Computed values

With r²SCAN+rVV10 and r²SCAN, we obtain for orthorhombic SiP2 (Pnma) a strongest infrared line of 492 cm-1, a strongest infrared line's intensity of 182 km/mol, a total infrared intensity of 508 km/mol and a highest polar longitudinal frequency of 544 cm-1. With r²SCAN+rVV10 and r²SCAN, we obtain for PtOF2 (Pca21) a strongest infrared line of 514 cm-1, a strongest infrared line's intensity of 260 km/mol, a total infrared intensity of 839 km/mol and a highest polar longitudinal frequency of 717 cm-1.